{"compound": "monoclinic TiNbO₄", "space_group": "Cm", "system": "V_{O}[0] (site 7 of 9), 36-atom cell, from the pure elements", "method": "MACE-MPA-0 (machine-learned potential)", "formation enthalpy [eV]": 5.2}
{"compound": "FrCs3CuBr3", "space_group": "Amm2", "method": "PET-MAD-S 1.6 (machine-learned potential)", "volume per atom [Å^3/atom]": 49}
{"compound": "hexagonal MgV₄GaC₂", "space_group": "P-6m2", "method": "r2SCAN", "volume per atom [Å^3/atom]": 12}
{"compound": "monoclinic Ni₁₀HgAu", "space_group": "C2/m", "method": "AM05", "remark": "doubtful: it includes the strain energy of another functional's geometry", "formation energy per atom [eV/atom]": 0.1}
{"compound": "monoclinic ZrTa₇Al₄C₄", "space_group": "Cm", "method": "PBEsol", "electronic density of states near the Fermi level (within about 0.4 eV) [states/eV per atom]": 0.321, "alloy formation enthalpy from the P63/mmc parent compounds Ta₂AlC and Zr₂AlC [meV/atom]": -8.021}
{"compound": "triclinic Sn₃Ge₃Se₂Te₄", "space_group": "P1", "system": "Al_{Ge} (site 3 of 3), 1 in 6", "method": "HSE06", "remark": "doubtful: it includes the strain energy of another functional's geometry", "ΔE_sub [eV]": -0.1}
{"compound": "monoclinic chlorothiodithiazyl chloride", "space_group": "P2₁", "system": "sheet, 2 layers", "method": "r2SCAN+D3(BJ)", "conduction-band effective mass [m_e]": 0.95}
{"compound": "cubic Ca₃Ir₄Sn₄", "space_group": "I-43m", "method": "SevenNet-l3i5 (machine-learned potential)", "longitudinal wave velocity of the polycrystalline aggregate [km s⁻¹]": 3.616, "transverse elastic wave velocity in the polycrystal [km s⁻¹]": 1.215, "ΘD (elastic) [K]": 142.6}